Calculated properties

* ZnRhTe [F-43m], on the lattice of MnRhTe: r²SCAN electronic density of states near the Fermi level (within about 0.2 eV) 0.455 states/eV per atom, mean carrier speed at the Fermi energy 6.534 10⁵ m/s
* Cu₂HgGeSeS₂Te [Cm, No. 8]: r²SCAN mean atomic volume 22.8 A^3/atom